Hf0.5Zr0.5O2 + 12.5 at.% Ga (cation basis), orthorhombic Pbca, antipolar, with 3.12% of O sites empty to balance the dopant charge, clamped to the polar phase's (111) plane at -2% biaxial strain, in its own lowest orientation, one quasi-random Hf14Zr14Ga4O62 cell | r2SCAN (remark: not checked against measurements) | computed band gap (counting any defect levels): 4.39 eV
Zn/Hf co-substituted wurtzite Al0.67Sc0.33N with cation-site fractions of 2.08% Zn and 2.08% Hf, stress-free, one quasi-random Al30Sc16HfZnN48 cell | HSE06 on r2SCAN+rVV10 geometries (remark: this method missed its lab check) | computed band gap (counting any defect levels): 4.37 eV
perovskite-phase BaTiO3 with La occupying 4 of the Ba sites and Ga occupying 4 of the Ti sites in 8 formula units, one quasi-random cell, stress-free, space group Cc | LDA (remark: not checked against measurements) | computed band gap: 2.45 eV
wurtzite ZnO with Ge on 2.08% of the cation sites and compensating vacancies on 2.08% of the cation sites, stress-free, one quasi-random Zn46GeO48 cell, uniform polarization reversal through the layered hexagonal structure | HSE06 on r2SCAN+rVV10 geometries | computed band gap (at the transition state): 2.43 eV
(Sr, Hf) co-doped layered hexagonal GaN with 12.5% Sr and 12.5% Hf on the cation sites, layers held flat, stress-free, one quasi-random Ga36Sr6Hf6N48 cell | HSE06 on r2SCAN+rVV10 geometries (remark: this method missed its lab check) | computed band gap (counting any defect levels): 2.05 eV
polar orthorhombic (Pca21) ZrO2 with La on 6.25% of the cation sites and compensating vacancies on 1.56% of the O sites, (001) film at -2% biaxial strain, one quasi-random Zr30La2O63 cell, lowest unconstrained path found for polarization reversal in 32 formula units | HSE06 on r2SCAN+rVV10 geometries | computed band gap (at the transition state): 5.12 eV
Li/Sc co-substituted wurtzite ZnO with cation-site fractions of 8.33% Li and 8.33% Sc, stress-free, one quasi-random Zn40Li4Sc4O48 cell | HSE06 on r2SCAN+rVV10 geometries (remark: this method missed its lab check) | computed band gap (counting any defect levels): 2.77 eV
cubic rocksalt (B1) ZnO with sodium and gallium substituting 8.33% and 8.33% of the cations, respectively, stress-free, one quasi-random Zn40Na4Ga4O48 cell | PBEsol (remark: the same calculation in HSE06 missed its lab check) | computed band gap (counting any defect levels): 0.94 eV